DFT results

## α-cristobalite SiO2(101) with 4.9 single silanols per nm², band of the symmetric C-H stretch of CH2 bonded to two C (mixed with the C-H stretch of CH bonded to two C and Ir; the higher in wavenumber of 2 such; 2 modes per cell) at the reacting site after the step O-H* + Ir(EtCp)(cod) → O-Ir(cod)* + EtCpH (cod = 1,5-cyclooctadiene), 1.6 nm² cell
r2SCAN+rVV10 results
remark: not checked against measurements; the product may have lower forms
integrated IR absorption intensity per cell, polarised along the surface normal: 51 km/mol

## (2×1)-reconstructed Si(100) surface with each dimer atom capped by a single H, band of the Si-H stretch of SiH bonded to three Si (6 modes per cell) at the reacting site before the step Si-H* + Ru(EtCp)(dmpd) → Si-Ru(EtCp)* + Hdmpd (dmpd = 2,4-dimethylpentadienyl), 1.2 nm² cell
DFT-PBEsol results
remark: not checked against measurements
integrated IR absorption intensity per cell, polarised along the surface normal: 82 km/mol

## bare (0001) surface of α-Al2O3, band of the antisymmetric Si-C stretch of CH3 bonded to Si (mixed with the rock of CH3 bonded to Si; the lower in wavenumber of 2 such; one mode per cell) at the reacting site after the step SiMe2(NMe2)2 → SiMe2(NMe2)* + NMe2*, 1.4 nm² cell
DFT-PBEsol results
remark: not checked against measurements; other bonds also changed, which the equation doesn't show; the product may have lower forms; rough, from few k-points
integrated IR absorption intensity per cell, summed over both in-plane polarisations: 4.8 km/mol

## bare Mo(110) surface, band of the symmetric C-H stretch of CH2 bonded to C and Zn (one mode per cell) at the reacting site after the step ZnEt2 → ZnEt* + Et*, 1.1 nm² cell
rev-vdW-DF2 results
remark: not checked against measurements; the product may have lower forms
integrated IR absorption intensity per cell, polarised along the surface normal: 1.8 km/mol

## a-InGaZnO4 with 6.9 surface OH sites per nm², band of the In-O stretch of OH bonded to Al and In (mixed with the skeletal bend at Al bonded to two C and two O; one mode per cell) at the reacting site after the step O-H* + AlMe3 → O-AlMe2* + CH4, 1.2 nm² cell
DFT-PBEsol results
remark: not checked against measurements; one small patch, and a learned potential made the glass; the product may have lower forms; rough, from few k-points
integrated IR absorption intensity per cell, summed over both in-plane polarisations: 50 km/mol

## β-Si3N4(0001) with 6.0 NH2 and 6.0 NH per nm², band of the Si-N stretch of NH2 bonded to Si (3 modes per cell) at the reacting site before the step N-H* + SiPh(OMe)3 → N-SiPh(OMe)2* + MeOH, 1.5 nm² cell
DFT-PBEsol results
remark: not checked against measurements
integrated IR absorption intensity per cell, polarised along the surface normal: 54 km/mol

## hydroxylated (-111)-oriented monoclinic HfO2 surface with 2.3 × 10¹⁴ terminal and 2.3 × 10¹⁴ bridging OH per cm², band of the Mo-O stretch of OH bonded to Hf and Mo (one mode per cell) at the reacting site after the step O-MoF5* + H2O → O-MoF4(OH)* + HF (earlier: MoF6 binds at O-H and loses F as HF), 1.3 nm² cell
DFT-PBEsol results
remark: not checked against measurements; other bonds also changed, which the equation doesn't show; the product may have lower forms; rough, from few k-points
integrated IR absorption intensity per cell, summed over both in-plane polarisations: 110 km/mol

## fluorinated monoclinic ZrO2(-111), with 18.0 F per nm², band of the Zr-F stretch of F bonded to two Zr (mixed with the antisymmetric Zr-F stretch of F bonded to three Zr; the higher in wavenumber of 2 such; 8 modes per cell), 1.3 nm² cell
rev-vdW-DF2 results
remark: not checked against measurements; less sure, as it couples to atoms that were held
integrated IR absorption intensity per cell, polarised along the surface normal: 57 km/mol

## Ru(0001)-(2×2)-O (hcp hollow, 1/4 ML), band of the rock of CH3 bonded to Ru (2 modes per cell) at the reacting site after the step Pt(MeCp)Me3 → Pt(MeCp)Me2* + Me*, 1.0 nm² cell
r2SCAN+rVV10 results
remark: not checked against measurements; the product may have lower forms
integrated IR absorption intensity per cell, polarised along the surface normal: 0.0 km/mol

## fully H-covered Ge(111) surface (one terminal H per first-layer Ge), band of the umbrella of CH3 bonded to N (mixed with the antisymmetric deformation of CH3 bonded to N; 6 modes per cell) at the reacting site after the step Ge-H* + Hf(NMe2)4 → Ge-Hf(NMe2)3* + HNMe2, 1.2 nm² cell
r2SCAN+rVV10 results
remark: not checked against measurements; the product may have lower forms
integrated IR absorption intensity per cell, polarised along the surface normal: 6.0 km/mol

## Ir(111), with a quarter layer of O in fcc hollows (2×2), band of the bend of CH bonded to two C and Ru (mixed with the C-C stretch of CH bonded to two C and Ru; the 5th highest in wavenumber of 7 such; 7 modes per cell) at the reacting site after the step RuCp2 → C10H9Ru* + H* (RuCp2 dissociates at a C-H bond of a ring), 1.0 nm² cell
r2SCAN+rVV10 results
remark: not checked against measurements; the product may have lower forms
integrated IR absorption intensity per cell, polarised along the surface normal: 4.3 km/mol

## NH2/H-terminated AlN(10-10) (one NH2 on each surface Al, one H on each surface N), band of the wag of NH2 bonded to Al (mixed with the rock of NH2 bonded to Al; the higher in wavenumber of 2 such; one mode per cell) at the reacting site after the step N-H* + HfCl4 → N-HfCl3* + HCl, 0.9 nm² cell
HSE06-D3(BJ) results
remark: not checked against measurements; this method's intensities are noisy here, and weak ones by twofold or more; the product may have lower forms
integrated IR absorption intensity per cell, polarised along the surface normal: 2.2 km/mol